Simulation summary

LDA on r²SCAN+rVV10 geometries run on Gd in place of Hf paired with a vacancy of O at the 180° domain wall on (010) in polar orthorhombic (Pca21) HfO2, with the tetragonal pattern reversed and the polar layers in register, which is locally Pbca, charge +1, defect at (0, 0, 0) and (0.25, -0.25, 0.25) of the non-polar parent's cell, 3-fold O site, one defect per 53 Å² of wall, wall moving with oxygen crossing the cation plane (remark: not checked against measurements; uncorrected for its images' field, which can attract the wall) finished: activation energy for the domain wall to step through the defect (easier direction) = 0.850 eV, energy barrier for the domain wall to step through the defect in the harder direction = 0.979 eV, ΔE_barrier for the DW to pass the defect, overall, easier direction = 0.959 eV, overall migration barrier of the domain wall past the defect in the harder direction = 0.999 eV
HSE06 on r²SCAN geometries run on amorphous In-Ga-Zn oxide (In:Ga:Zn = 1:2:1), Zn atom (with a share of the trapped electrons; neighbours O at 2.00, 2.02 and 2.14 Å; nearest metal Ga at 2.45 Å; 2.73 Å from the defect) at interstitial H (charge -1; as a hydroxyl; nearest metals Ga at 2.5 Å, Ga at 2.6 Å, Ga at 2.6 Å, Ga at 2.6 Å and In at 2.6 Å) (remark: such values missed their lab check; a learned potential made the glass; metals trap two of the electrons, and in HSE06 such forms are almost never as stable as charge +1) finished: ⁶⁷Zn NQCC (C_Q) = -26.9 MHz, asymmetry parameter of the nuclear quadrupole interaction = 0.80
CCSD(T)//ωB97X-D3(BJ) run on the gas-phase ion-pair formation e⁻ + InHMeCl → InMeCl⁺ + H⁻ + e⁻ (remark: not checked against measurements) finished: thermodynamic threshold (T = 0 K) = 9.14 eV
LDA run on La,Y-codoped polar orthorhombic (Pca2_1) Hf0.5Zr0.5O2 with La on 3.12% and Y on 3.12% of the cation sites and compensating vacancies on 1.56% of the O sites, stress-free, one quasi-random Hf15Zr15LaYO63 cell, uniform polarization reversal through the tetragonal structure (remark: the same calculation in r2SCAN+rVV10 missed its lab check; real films switch at far lower fields) finished: forward intrinsic coercive field (maximum-slope estimate from the switching path) = 9.4 MV/cm, intrinsic Ec from the steepest slope of the path (backward) = 6.9 MV/cm
LAK on r²SCAN geometries run on amorphous In-Ga-Zn-O (In:Ga:Zn = 3:2:1), O atom (bonded to 3 In and 1 Zn; 2.99 Å from the defect) at an O vacancy (charge 0; the missing O was bonded to 2 In and 1 Ga; nearest metals In at 1.7 Å, In at 1.8 Å, Ga at 2.4 Å, In at 3.0 Å and Ga at 3.4 Å) (remark: such values missed their lab check; a learned potential made the glass) finished: ¹⁷O quadrupole coupling C_Q (eQV_zz/h) = 2.27 MHz
transition-state theory on r²SCAN+rVV10 run on a-Si3N4 with 4.3 NH2/nm² and 4.3 NH/nm², Mo(CO)6 adsorbed on a full inhibitor layer of methanesulfonic acid (bound by MeSO3H + NH2* → CH3SO3* + NH3; 3.4 per nm²), 1.16 nm² cell, gas at 10 Pa (remark: not checked against measurements; one patch of a glass that a learned potential made; the slab has a lower form; with estimated vibrations) finished: log10(θ) at adsorption-desorption equilibrium for the intact molecule, 250 °C, reactions ignored = -6.9
HSE06 on r²SCAN geometries run on amorphous oxide of In and Zn in the atomic ratio 1:2, In atom (neighbours O at 2.04, 2.05, 2.08 and 2.10 Å; nearest metal Zn at 3.05 Å; 2.53 Å from the defect) at an O vacancy (charge +1; the missing O was bonded to 4 In; nearest metals In at 1.9 Å, In at 2.1 Å, In at 2.5 Å, Zn at 2.9 Å and In at 2.9 Å) (remark: a learned potential made the glass; it may ionize in a larger cell; this form is never the stable one in HSE06) finished: s-orbital spin population in the atom's PAW sphere = 0.002 electrons, p component of the local spin magnetization in the PAW sphere = -0.001 electrons, nd↑ − nd↓ in the atom's PAW sphere = 0.001 electrons
HSE06 on r²SCAN geometries run on a-InGaZnO4 (low density, 5.24 g/cc), O atom (neighbours Zn at 1.90 Å (which has 4 O), In at 2.04 Å (4 O), In at 2.15 Å (5 O); 2.36 Å from the defect) at an O vacancy holding one H (charge 0; as H on metal; the missing O was bonded to 2 In and 1 Zn; nearest metals In at 1.8 Å, In at 1.9 Å, Zn at 2.2 Å, Zn at 2.5 Å and In at 3.5 Å) (remark: not checked against measurements; a learned potential made the glass; this form is never the stable one in HSE06) finished: ¹⁷O a_iso = -40.1 MHz, ¹⁷O hyperfine coupling Axx (smallest-magnitude principal value) = -23.6 MHz, ¹⁷O HFC tensor principal value of intermediate magnitude = -23.9 MHz, oxygen-17 principal hyperfine parameter A of largest magnitude = -72.9 MHz